{"formula": "yttrium aluminum sulfide Y₃AlS", "sg": "#62", "xc": "r2SCAN+rVV10", "hull distance [meV atom⁻¹]": 17, "Fermi-level density of states [per eV per atom]": 0.49, "bare Sommerfeld coefficient [mJ/(mol K²)]": 5.80}
{"formula": "V₃OF₁₁", "sg": "#2", "xc": "r2SCAN+U+rVV10", "hull distance [meV atom⁻¹]": 13}
{"formula": "Sc-Mn-Ru compound Sc₂Mn₃Ru", "sg": "#12", "xc": "DFT-r2SCAN", "hull distance [meV atom⁻¹]": 3}
{"formula": "Sc₄MgC₂Se", "sg": "#187", "xc": "DFT-r2SCAN", "hull distance [meV atom⁻¹]": 29, "cohesive energy of the solid [eV/atom]": 5.34, "Fermi-level density of states [per eV per atom]": 0.26, "bare Sommerfeld coefficient [mJ/(mol K²)]": 4.88}
{"formula": "Rb2KF6", "sg": "Amm2", "xc": "DFT-r2SCAN", "hull distance [meV atom⁻¹]": 44, "cohesive energy of the solid [eV/atom]": 2.84, "crystallographic density Dx [g/cm³]": 3.02}
{"formula": "Zr-Nb-Mn compound ZrNbMn₄", "sg": "#12", "xc": "DFT-r2SCAN", "hull distance [meV atom⁻¹]": 14}
{"formula": "Ba5P3", "sg": "C2/m", "xc": "r2SCAN+rVV10", "hull distance [meV atom⁻¹]": 51, "cohesive energy of the solid [eV/atom]": 3.86, "crystallographic density Dx [g/cm³]": 4.60}
{"formula": "Nb-Mn-Zn compound Nb₃Mn₈Zn", "sg": "#8", "xc": "DFT-r2SCAN", "hull distance [meV atom⁻¹]": 104}
{"formula": "Rb₈Br₄Cl₃", "sg": "#12", "xc": "r2SCAN+rVV10", "hull distance [meV atom⁻¹]": 31, "cohesive energy of the solid [eV/atom]": 3.04, "crystallographic density Dx [g/cm³]": 3.02}
{"formula": "In-Sn compound In₅Sn", "sg": "#12", "xc": "DFT-r2SCAN", "hull distance [meV atom⁻¹]": 38}
{"formula": "indium germanide In₄Ge", "sg": "#12", "xc": "DFT-r2SCAN", "hull distance [meV atom⁻¹]": 129}
{"formula": "La4SbN2", "sg": "Cmcm", "xc": "DFT-r2SCAN", "hull distance [meV atom⁻¹]": 85, "cohesive energy of the solid [eV/atom]": 5.25, "Fermi-level density of states [per eV per atom]": 0.45, "bare Sommerfeld coefficient [mJ/(mol K²)]": 7.49, "crystallographic density Dx [g/cm³]": 6.81, "formation energy with SOC [eV/atom]": -1.270}
{"formula": "KPbFeOF₆", "sg": "#11", "xc": "r2SCAN+U", "hull distance [meV atom⁻¹]": 0.0, "crystallographic density Dx [g/cm³]": 4.44, "formation energy with SOC [eV/atom]": -2.444}
{"formula": "Sm-Co-Ga compound Sm₈CoGa₃", "sg": "#186", "xc": "DFT-r2SCAN", "hull distance [meV atom⁻¹]": 0.0}
{"formula": "LiRhP₄O₁₂", "sg": "#15", "xc": "DFT-r2SCAN", "hull distance [meV atom⁻¹]": 6}
{"formula": "strontium gallium nitride Sr₅Ga₂N₄", "sg": "#64", "xc": "DFT-r2SCAN", "hull distance [meV atom⁻¹]": 26, "cohesive energy of the solid [eV/atom]": 3.81, "Fermi-level density of states [per eV per atom]": 0.10, "bare Sommerfeld coefficient [mJ/(mol K²)]": 2.6, "crystallographic density Dx [g/cm³]": 4.53}
{"formula": "titanium vanadium selenide Ti₂VSe₄", "sg": "#8", "xc": "DFT-r2SCAN", "hull distance [meV atom⁻¹]": 34}
{"formula": "In-Sn compound In₂Sn", "sg": "#139", "xc": "DFT-r2SCAN", "hull distance [meV atom⁻¹]": 91}
{"formula": "Ca₅SbP₂", "sg": "#140", "xc": "r2SCAN+rVV10", "hull distance [meV atom⁻¹]": 0.0, "cohesive energy of the solid [eV/atom]": 3.91, "crystallographic density Dx [g/cm³]": 2.99, "formation energy with SOC [eV/atom]": -1.285}
{"formula": "ordered Ta₀.₅Nb₀.₅Mn", "sg": "#123", "xc": "DFT-r2SCAN", "hull distance [meV atom⁻¹]": 32}
{"formula": "Ba5Sn2Bi", "sg": "I4/mcm", "xc": "DFT-r2SCAN", "hull distance [meV atom⁻¹]": 1, "cohesive energy of the solid [eV/atom]": 3.28, "crystallographic density Dx [g/cm³]": 5.36, "formation energy with SOC [eV/atom]": -0.901}
{"formula": "Ti-Mn-Ga compound Ti₅Mn₄Ga", "sg": "#123", "xc": "DFT-r2SCAN", "hull distance [meV atom⁻¹]": 9}
{"formula": "Ba4Pd2In3", "sg": "C2/m", "xc": "DFT-r2SCAN", "hull distance [meV atom⁻¹]": 65, "cohesive energy of the solid [eV/atom]": 3.17, "Fermi-level density of states [per eV per atom]": 0.60, "bare Sommerfeld coefficient [mJ/(mol K²)]": 12.78, "crystallographic density Dx [g/cm³]": 5.96}
{"formula": "Mg-In compound MgIn₁₁", "sg": "#123", "xc": "DFT-r2SCAN", "hull distance [meV atom⁻¹]": 22}
{"formula": "Sm₂OS₂", "sg": "#14", "xc": "DFT-r2SCAN", "hull distance [meV atom⁻¹]": 4}
{"formula": "gold neptunium iodide AuNp₂I₈", "sg": "#2", "xc": "r2SCAN+rVV10", "hull distance [meV atom⁻¹]": 57}
{"formula": "Ca5TaN4F2", "sg": "Amm2", "xc": "DFT-r2SCAN", "hull distance [meV atom⁻¹]": 81, "cohesive energy of the solid [eV/atom]": 5.23, "formation energy with SOC [eV/atom]": -1.953}
{"formula": "Mn-Fe-Ir compound Mn₂FeIr", "sg": "#119", "xc": "DFT-r2SCAN", "hull distance [meV atom⁻¹]": 61}
{"formula": "Sr₅SbP₂", "sg": "#140", "xc": "r2SCAN+rVV10", "hull distance [meV atom⁻¹]": 0.0, "cohesive energy of the solid [eV/atom]": 3.70, "formation energy with SOC [eV/atom]": -1.253}
{"formula": "Ba3AlO4", "sg": "Pnma", "xc": "DFT-r2SCAN", "hull distance [meV atom⁻¹]": 0.0, "cohesive energy of the solid [eV/atom]": 5.52}
{"formula": "Nb₃SeI₃Br₃Cl", "sg": "#156", "xc": "r2SCAN+rVV10", "hull distance [meV atom⁻¹]": 35}
{"formula": "In-Ga-Sn compound In₈Ga₆Sn", "sg": "#148", "xc": "DFT-r2SCAN", "hull distance [meV atom⁻¹]": 83}